First-principles data

1. Ti11Se4 (titanium selenide) (space group C2/m): r2SCAN average phonon frequency of the Ti atoms 210 cm-1, average phonon frequency of the Se atoms 187 cm-1
2. Cu3POSe3 (space group Cm): r2SCAN average phonon frequency of the Cu atoms 112 cm-1, average phonon frequency of the P atoms 407 cm-1, average phonon frequency of the O atoms 414 cm-1, average phonon frequency of the Se atoms 161 cm-1
3. BiMg2ZrO6 (bismuth magnesium zirconium oxide) (space group R3): r2SCAN average phonon frequency of the Bi atoms 124 cm-1, average phonon frequency of the Mg atoms 318 cm-1, average phonon frequency of the Zr atoms 214 cm-1, average phonon frequency of the O atoms 398 cm-1
4. Pt2AlCrO8 (platinum aluminum chromium oxide) (space group Immm): r2SCAN mean phonon frequency 437 cm-1, first-moment Debye temperature 837 K, largest phonon band gap 7 cm-1, zero-point vibrational energy 81.2 meV atom⁻¹, gravimetric heat capacity at constant volume (298 K) 0.346 kJ/(kg K)
5. Sr2CrMoO6 (space group C2/m): r²SCAN+U average phonon frequency of the Sr atoms 128 cm-1, average phonon frequency of the Cr atoms 320 cm-1, average phonon frequency of the Mo atoms 271 cm-1, average phonon frequency of the O atoms 411 cm-1
6. calcite-type cadmium(II) carbonate: r2SCAN average phonon frequency of the Cd atoms 125 cm-1, average phonon frequency of the C atoms 1001 cm-1, average phonon frequency of the O atoms 510 cm-1
7. K2Sn2O3 (potassium tin oxide) (space group I2_13): r2SCAN average phonon frequency of the K atoms 127 cm-1, average phonon frequency of the Sn atoms 152 cm-1, average phonon frequency of the O atoms 326 cm-1
8. LiH (space group Fm-3m): r2SCAN average phonon frequency of the Li atoms 343 cm-1, average phonon frequency of the H atoms 891 cm-1